Simulation summary

tetragonal Pb<sub>4</sub>SnSSe<sub>4</sub> (No. 107) by rev-vdW-DF2 => ΔE<sub>f</sub> -0.56 eV atom⁻¹
low cristobalite (silica) by PBE => ΔE<sub>f</sub> -2.81 eV atom⁻¹ [experimental value: formation enthalpy -909.5 kJ/mol (α-cristobalite, 298 K)]
Ba2HfPbO6 (P4/mmm) by vdW-DF-cx => ΔE<sub>f</sub> -2.79 eV atom⁻¹
orthorhombic Cr<sub>2</sub>Cl<sub>3</sub>I<sub>3</sub> (No. 38) by PBE (remark: doubtful: it includes the strain energy of another functional's geometry) => ΔE<sub>f</sub> -0.94 eV atom⁻¹
rhombohedral tungsten disulfide (No. 166) by PET-MAD-S 1.6 (machine-learned potential) (remark: doubtful: it includes the strain energy of another functional's geometry) => ΔE<sub>f</sub> -0.66 eV atom⁻¹ [experimental value: WS2 (hexagonal, P63/mmc): formation enthalpy -259.4 kJ/mol (298 K)]
Sr2HfZrO6 (Pmm2) by PBEsol => ΔE<sub>f</sub> -3.40 eV atom⁻¹
TaNbP2 (Cm) by PET-MAD-S 1.6 (machine-learned potential) => ΔE<sub>f</sub> -0.79 eV atom⁻¹
δ3-molybdenum mononitride by PBE+D3(BJ) => ΔE<sub>f</sub> -0.51 eV atom⁻¹ [experimental value: MoN (phase not stated): formation enthalpy -70 kJ/mol]
tetragonal AlScN<sub>2</sub> (No. 141) by PET-OMAD-S (machine-learned potential) => ΔE<sub>f</sub> -1.62 eV atom⁻¹
SiSb (P-6m2) by PBEsol => ΔE<sub>f</sub> 0.55 eV atom⁻¹
hexagonal TaBiTe<sub>4</sub> (No. 187) by LDA (remark: doubtful: it includes the strain energy of another functional's geometry) => ΔE<sub>f</sub> -0.06 eV atom⁻¹
FeCo3PtNi3 (P-4m2) by PBE => ΔE<sub>f</sub> -0.04 eV atom⁻¹
orthorhombic PbCrRbO<sub>4</sub> (No. 62) by PBE+U => ΔE<sub>f</sub> -1.83 eV atom⁻¹
trigonal CuGaS<sub>2</sub> (No. 156) by PET-OMAD-S (machine-learned potential) => ΔE<sub>f</sub> -0.44 eV atom⁻¹
tetragonal BiCuMgBr (No. 123) by PBEsol+D3(BJ) (remark: doubtful: it includes the strain energy of another functional's geometry) => ΔE<sub>f</sub> -0.14 eV atom⁻¹
orthorhombic Ga<sub>2</sub>AgAs<sub>2</sub> (No. 65) by PET-OMat-S (machine-learned potential) => ΔE<sub>f</sub> 0.12 eV atom⁻¹
Mg3Cu3As4 (P-43m) by PBEsol => ΔE<sub>f</sub> -0.14 eV atom⁻¹
InAlSb2 (P3m1) by LDA => ΔE<sub>f</sub> -0.11 eV atom⁻¹
InGaZnO4 (R3m) by MACE-MPA-0+D3(BJ) (machine-learned potential) => ΔE<sub>f</sub> -1.85 eV atom⁻¹
orthorhombic PtGdGe<sub>2</sub> (No. 71) by PBE+U => ΔE<sub>f</sub> -0.85 eV atom⁻¹
trigonal Bi<sub>2</sub>Mg<sub>2</sub>Cd (No. 164) by LDA => ΔE<sub>f</sub> -0.06 eV atom⁻¹
hexagonal MnInO<sub>3</sub> (No. 194), ferromagnetic by r2SCAN (remark: doubtful: it includes the strain energy of another functional's geometry) => ΔE<sub>f</sub> -1.96 eV atom⁻¹
trigonal Hf<sub>2</sub>TiCN<sub>2</sub> (No. 164) by PBEsol => ΔE<sub>f</sub> -1.64 eV atom⁻¹
rhombohedral ZrHfSn<sub>2</sub>O<sub>6</sub> (No. 160) by PBEsol => ΔE<sub>f</sub> -2.56 eV atom⁻¹
monoclinic Sn<sub>3</sub>InAu (No. 9) by revPBE => ΔE<sub>f</sub> -0.03 eV atom⁻¹
rhombohedral AlTi<sub>3</sub>N<sub>4</sub> (No. 166) by PBEsol => ΔE<sub>f</sub> -1.74 eV atom⁻¹
HfTaN2 (P-6m2) by PBE => ΔE<sub>f</sub> -1.58 eV atom⁻¹
monoclinic B<sub>6</sub>N<sub>5</sub>P (No. 8) by LDA (remark: doubtful: it includes the strain energy of another functional's geometry) => ΔE<sub>f</sub> -1.02 eV atom⁻¹
orthorhombic Mo<sub>2</sub>WTaS<sub>8</sub> (No. 25) by PBE+D3(BJ) => ΔE<sub>f</sub> -1.02 eV atom⁻¹
tetragonal ScYAs<sub>2</sub> (No. 123) by MACE-MPA-0 (machine-learned potential) => ΔE<sub>f</sub> -1.42 eV atom⁻¹
orthorhombic RuWHf<sub>2</sub>N<sub>4</sub> (No. 47) by LDA (remark: doubtful: it includes the strain energy of another functional's geometry) => ΔE<sub>f</sub> -1.02 eV atom⁻¹
orthorhombic Ni<sub>2</sub>FeCr (No. 47) by AM05 (remark: doubtful: it includes the strain energy of another functional's geometry) => ΔE<sub>f</sub> 0.05 eV atom⁻¹